Calculated properties

ZnCdS2 (space group #115) | r2SCAN+rVV10 | G-modulus: 23 GPa | elastic modulus: 63 GPa
Li5Ni2CoMn2O10 (space group P1) | r2SCAN+U+rVV10 | G-modulus: 88 GPa | elastic modulus: 219 GPa
Zr3Fe4Si4 (space group Immm) | DFT-r2SCAN | G-modulus: 96 GPa | elastic modulus: 238 GPa
Ga9Ni2Sc3 (space group #71) | DFT-r2SCAN | G-modulus: 60 GPa | elastic modulus: 149 GPa
In2Pd4Mg3 (space group #164) | r2SCAN+rVV10 | G-modulus: 30 GPa | elastic modulus: 81 GPa
Nb4TaC5 (space group #71) | DFT-r2SCAN | G-modulus: 217 GPa | elastic modulus: 530 GPa
cubic double perovskite TaAlSr2O6 | r2SCAN+rVV10 | G-modulus: 123 GPa | elastic modulus: 304 GPa
Cu2RhHf (space group #139) | DFT-r2SCAN | G-modulus: 61 GPa | elastic modulus: 164 GPa
SnSr2S4 (space group #40) | r2SCAN+rVV10 | G-modulus: 19 GPa | elastic modulus: 50 GPa
PbAu2P2 (space group #63) | DFT-r2SCAN | G-modulus: 31 GPa | elastic modulus: 84 GPa
Al5Co4Si (space group #12) | DFT-r2SCAN | G-modulus: 91 GPa | elastic modulus: 229 GPa
CuTa2S4 (space group P3m1) | r2SCAN+D4 | G-modulus: 37 GPa | elastic modulus: 94 GPa
ThNb2O7 (space group Cmcm) | DFT-r2SCAN | G-modulus: 57 GPa | elastic modulus: 156 GPa
N2S4O2 (space group #2) | r2SCAN+rVV10 | G-modulus: 7 GPa | elastic modulus: 18 GPa
InHg2AgSe4 (space group #121) | r2SCAN+rVV10 | G-modulus: 12 GPa | elastic modulus: 33 GPa
Pd4DyP2 (space group #136) | DFT-r2SCAN | G-modulus: 29 GPa | elastic modulus: 81 GPa
lautite (CuAsS) (space group Pnma) | r2SCAN+rVV10 | G-modulus: 34 GPa | elastic modulus: 90 GPa
SnTi3O8 (space group #71) | DFT-r2SCAN | G-modulus: 110 GPa | elastic modulus: 285 GPa
Au2Y (space group #139) | DFT-r2SCAN | G-modulus: 39 GPa | elastic modulus: 105 GPa
CuPdLa (space group #189) | DFT-r2SCAN | G-modulus: 22 GPa | elastic modulus: 61 GPa
GaCu2Sr (space group #166) | DFT-r2SCAN | G-modulus: 28 GPa | elastic modulus: 74 GPa
TiGeO4 (space group #109) | DFT-r2SCAN | G-modulus: 128 GPa | elastic modulus: 326 GPa
FeIr (space group P-6m2) | DFT-r2SCAN | G-modulus: 124 GPa | elastic modulus: 320 GPa
Ba2S3 (space group #109) | DFT-r2SCAN | G-modulus: 16 GPa | elastic modulus: 41 GPa
CuAu-I ordered GaInAs2 | DFT-r2SCAN | G-modulus: 36 GPa | elastic modulus: 91 GPa
ZnAgHf4 (space group #123) | DFT-r2SCAN | G-modulus: 64 GPa | elastic modulus: 164 GPa
scheelite-type TcAgO4 (space group #88) | r2SCAN+rVV10 | G-modulus: 17 GPa | elastic modulus: 47 GPa
Pd3B (space group #62) | DFT-r2SCAN | G-modulus: 56 GPa | elastic modulus: 153 GPa
PtRh5 (space group #65) | DFT-r2SCAN | G-modulus: 148 GPa | elastic modulus: 377 GPa
Sn2In2CuAgS8 (space group #44) | r2SCAN+rVV10 | G-modulus: 28 GPa | elastic modulus: 75 GPa
Sn2Sc6O (space group #225) | DFT-r2SCAN | G-modulus: 46 GPa | elastic modulus: 117 GPa
Mg2VN3 (space group Cmc21) | r2SCAN+rVV10 | G-modulus: 55 GPa | elastic modulus: 145 GPa